second transition state in the aqueous cleavage of the B-O bond of B(OH)F-OSi(OH)3 (a cluster model of borosilicate glass) by HF2⁻ with NH4⁺, 3 further explicit waters, etchant at 1 mol/L, its parts already together, associative path; at this point: H transfer by B3LYP-D4/C-PCM → distance between the central B and the leaving O 1.526 angstrom, imaginary frequency (absolute value) 568 1/cm